r2SCAN+SOC predicts that a strontium dopant on a barium site in monoclinic BaSbAs (space group P21/m, monoclinic) (1-in-8 replacement) has a density of states within about 0.4 eV of the Fermi level of 0.292 states/eV per atom. MS-PBEl gives a molybdenum dopant on a titanium site in tetragonal titanium tantalum antimonide (TiTa2Sb) (space group P42/mmc, tetragonal) (1-in-8 replacement) a density of states within about 0.4 eV of the Fermi level of 0.874 states/eV per atom. HSE06 gives trigonal zirconium iron aluminum silicide (Zr3FeAl3Si2) (space group P31m, trigonal) a density of states within about 0.4 eV of the Fermi level of 0.464 states/eV per atom. HISS gives a bismuth dopant on an indium site in cubic Pd-In compound Pd3In (space group Pm-3m, cubic) (1-in-8 replacement) a density of states within about 0.4 eV of the Fermi level of 0.386 states/eV per atom. HSE06 predicts that Cd substituting for Cu in ZrAuCu (space group P-6m2) (1 in 12) has a density of states within about 0.4 eV of the Fermi level of 0.497 states/eV per atom. HSE06 predicts that neutral hydrogen at an interstitial site in cubic lanthanum platinum germanide (LaPt4Ge12) (space group Im-3, cubic) (calculated in a cell of 34 atoms) has a density of states within about 0.4 eV of the Fermi level of 0.376 states/eV per atom. PBEsol gives Pt substituting for Fe (site 3 of 3) in Fe3Co2Pd (space group P4/mmm) (8.33% Pt) a density of states within about 0.4 eV of the Fermi level of 0.872 states/eV per atom, a spin polarisation near the Fermi level of -54.09 %, a net spin moment of the cell of 45.52 μB and a largest spin moment on one atom of 2.845 μB. r2SCAN predicts that a zinc dopant on a gold site (next to 7 In and 1 Sb) in trigonal gold indium antimonide (Au3In4Sb2) (space group P3m1, trigonal) (1-in-12 replacement) has a density of states within about 0.4 eV of the Fermi level of 0.329 states/eV per atom. HSEsol predicts that orthorhombic iron palladium boride (Fe7PdB4) (space group Immm, orthorhombic) (closely spaced impurity pair) has a density of states within about 0.4 eV of the Fermi level of 0.312 states/eV per atom, a spin polarisation near the Fermi level of -27.78 %, a net spin moment of the cell of 36.55 μB and a largest spin moment on one atom of 3.008 μB. PBEsol predicts that a neutral palladium-site vacancy (site 5 of 5) in tetragonal Pd-Ag-Sn compound Pd12AgSn3 (space group P4/mmm, tetragonal) (calculated in a cell of 32 atoms) has a density of states within about 0.4 eV of the Fermi level of 0.684 states/eV per atom. PBEsol predicts that tetragonal In-Ga-Bi compound In6GaBi (space group P4/mmm, tetragonal) has a density of states within about 0.4 eV of the Fermi level of 0.457 states/eV per atom. r2SCAN gives tetragonal Nb-V-Fe compound NbV4Fe5 (space group P4/mmm, tetragonal) (remark: doubtful) a density of states within about 0.4 eV of the Fermi level of 0.866 states/eV per atom, a spin polarisation near the Fermi level of 17.07 % and a largest spin moment on one atom of 2.497 μB. optB88-vdW gives a bismuth dopant on an antimony site (5-fold site) in tetragonal strontium magnesium palladium antimonide (Sr2MgPd4Sb3) (space group P-4m2, tetragonal) (x_Bi = 16.7%) a density of states within about 0.4 eV of the Fermi level of 0.445 states/eV per atom. r2SCAN predicts that orthorhombic Ta-V-W compound TaV5W6 (space group Immm, orthorhombic) has a density of states within about 0.4 eV of the Fermi level of 0.839 states/eV per atom. HSE06 gives trigonal hafnium tantalum gallium carbide (HfTaGaC) (space group P-3m1, trigonal) a density of states within about 0.4 eV of the Fermi level of 0.252 states/eV per atom. rev-vdW-DF2 predicts that a magnesium dopant on a bismuth site in tetragonal lanthanum bismuth oxide (La2BiO2) (space group I4/mmm, tetragonal) (x_Mg = 20%) has a density of states within about 0.4 eV of the Fermi level of 0.229 states/eV per atom. HSE06+D3(BJ) gives trigonal TaSn3S2Se6 (space group P3m1, trigonal) a density of states within about 0.4 eV of the Fermi level of 0.172 states/eV per atom. HSE06 gives a neutral Ta-on-W antisite in Ta2V3W (space group R-3m) (24-atom cell) a density of states within about 0.4 eV of the Fermi level of 0.640 states/eV per atom. HSE06 gives a neutral molybdenum-site vacancy (15-fold site) in monoclinic Mo10Si5P (space group C2, monoclinic) (calculated in a cell of 32 atoms) a density of states within about 0.4 eV of the Fermi level of 0.472 states/eV per atom. SCAN predicts that B2 IrAl (space group Pm-3m, cubic) (remark: doubtful) has a density of states within about 0.4 eV of the Fermi level of 0.307 states/eV per atom. HSEsol gives a neutral tantalum-site vacancy (next to 12 Co, 3 Ta and 1 W) in trigonal Ta-Nb-W-Co compound Ta2NbWCo8 (space group P3m1, trigonal) (calculated in a cell of 36 atoms) a density of states within about 0.4 eV of the Fermi level of 0.542 states/eV per atom, a spin polarisation near the Fermi level of -10.03 %, a net spin moment of the cell of 50.87 μB and a largest spin moment on one atom of 2.177 μB. r2SCAN gives C substituting for B in YRh4B4 (space group P42/nmc) (1 in 16) a density of states within about 0.4 eV of the Fermi level of 0.376 states/eV per atom. PBEsol gives neutral antisite magnesium on the indium sublattice (site 4 of 5) in tetragonal Mg-In-Sn compound MgIn12Sn3 (space group P4/mmm, tetragonal) (calculated in a cell of 32 atoms) a density of states within about 0.4 eV of the Fermi level of 0.432 states/eV per atom. vdW-DF3-opt2 gives monoclinic calcium palladium nickel arsenide (Ca2PdNiAs4) (space group Pm, monoclinic) a density of states within about 0.4 eV of the Fermi level of 0.386 states/eV per atom.